Computed values

compound; space group; functional; remark; bulk modulus B [GPa]
Li2SrGeS4; I-42m; PET-OMAD-S (machine-learned potential); -; 43
LiAgBi2O6; R3; SevenNet-l3i5 (machine-learned potential); -; 65
RuNiSi4; C2/m; PET-OMat-S (machine-learned potential); -; 158
Fe2Sc3InS8; R-3m; MACE-MPA-0 (machine-learned potential); -; 80
La3Ac; Pm-3m; r2SCAN; -; 23
Mg5ZnGaAl3O12; Cm; MACE-MPA-0 (machine-learned potential); -; 152
CdHgZnS3; Cm; PET-OMat-S (machine-learned potential); -; 56
Ti2Nb2Co3Ru; Fmmm; MACE-MPA-0 (machine-learned potential); doubtful: it relaxed to a cell whose proportions differ from the given one's by over 8%; 176
TiNb7N8; Pmm2; PET-OMat-S (machine-learned potential); -; 311
Hf3Zr3C4N2; P321; PET-MAD-S 1.6 (machine-learned potential); -; 219
Sc2AlInO6; R3; PBEsol; -; 190
SnSi3; Cm; GFN1-xTB (tight binding); -; 74
NbRu2Al; P4/mmm; PBE; -; 222
In3Ga4P5As2; Cm; PET-OMat-S (machine-learned potential); -; 62
InGaAlAs3; Imm2; PBE; -; 59
Ce3ZrO8; Pm-3m; PBEsol; -; 206
LaYO2I2; Imma; r2SCAN+D3(BJ); -; 33
Ba2SnPbZr4O12; Amm2; MACE-MPA-0 (machine-learned potential); -; 129
Te5S3; Pm-3m; PBE; -; 60
Co3Ag; Pm-3m; PBEsol; -; 189
Ti3MoSi4; Pm; PET-OMAD-S (machine-learned potential); -; 159
Si2SnGe; P31m; r2SCAN; -; 73
CoNi2Fe; P4/mmm; EAM (force field); -; 160
In3GaSe3S; Pm; PET-OMat-S+D3(BJ) (machine-learned potential); -; 30